When the tungsten molybdenum rhenium sulfide W<sub>2</sub>MoReS<sub>8</sub> (P-6m2) ([1-100], [0001] shear strain component = +4.5%) is calculated with LDA, the density of states within about 0.4 eV of the Fermi level is 0.254 states/eV per atom and the largest spin moment on one atom is 0.000 μB.